Compound, Space group, System, Functional, Remark, Result
Cr₂Tl₂Na₄O₇, "P2/c, #13", -, PBE+U, -, max. atomic spin moment ms 1.990 Bohr magnetons
V₃RuO₈, "Cmmm, #65", -1.5% uniaxial strain along [001], DFT (PBE), doubtful, "near-Fermi-level density of states (DOS, window half-width ≈ 0.4 eV) 0.539 states/eV per atom; near-EF spin polarization 40.77 %; max. atomic spin moment ms 0.552 Bohr magnetons; strain energy 1.635 meV/atom; uniaxial stress (tension positive) -3.386 GPa"
ordered In₁.₅Ga₀.₅O₃, "R3, #146", +1.6% biaxial strain in the (10-10) plane, DFT (PBEsol), -, theoretical band gap Eg 1.18 eV
ordered Ba₀.₅Sr₀.₅HfO₃, "Fm3̄m, #225", "+3% biaxial strain in the (001) plane, other dimensions held", HSE06@PBE, -, theoretical smallest direct gap 5.223 eV
spinel TiCrCuS₄, "Imma, #74", -, MACE-MPA-0 (machine-learned potential), -, mean atomic volume 17.8 Å³ per atom
MgHgSe2, R3m, +1.6% biaxial strain in the (0001) plane, DFT (PBE), -, mean atomic volume 29.3 Å³ per atom
paraelectric LiNbO3, R-3c, -, RPBE, -, hole effective mass mh* harmonically averaged over directions 1.938 m_e
Ag2Al3, P-3m1, -4.5% uniaxial strain along [0001], r2SCAN meta-GGA, -, mean atomic volume 17.2 Å³ per atom